First-principles data

[HSE06 ΔSCF on r2SCAN geometries] amorphous Ga-Zn mixed oxide with a molar Ga-to-Zn ratio of 2:1, hydroxyl's O at interstitial H (charge +1) (remark: a learned potential made the glass; some sites include a lasting rearrangement of the glass): O 1s ΔBE spread (1σ over 32 sites) = 0.46 eV
[LAK ΔSCF on r2SCAN geometries] amorphous In-Ga oxide (In:Ga = 1:5), O atom (of those within 4 Å) whose 1s level changes most at an O vacancy holding one H (charge +1) (remark: not checked against measurements; a learned potential made the glass; some sites aren't minima in HSE06; some sites include a lasting rearrangement of the glass): O 1s ΔBE spread (1σ over 24 sites) = 0.33 eV
[r2SCAN ΔSCF] amorphous In-Ga oxide (In:Ga = 1:1), O atom (of those within 4 Å) whose 1s level changes most at an O vacancy holding one H (charge -1; with two electrons trapped on metals) (remark: not checked against measurements; a learned potential made the glass; some sites may ionize in a larger cell; some sites aren't minima in HSE06; some sites include a lasting rearrangement of the glass; most sites are probably less stable than at charge +1): O 1s ΔBE spread (1σ over 33 sites) = 0.59 eV
[LAK ΔSCF on r2SCAN geometries] amorphous 10:1:1 indium-gallium-zinc oxide, O atom (of those within 4 Å) whose 1s level changes most at an O vacancy holding one H (charge +1) (remark: not checked against measurements; a learned potential made the glass; some sites aren't minima in HSE06): O 1s ΔBE spread (1σ over 21 sites) = 0.35 eV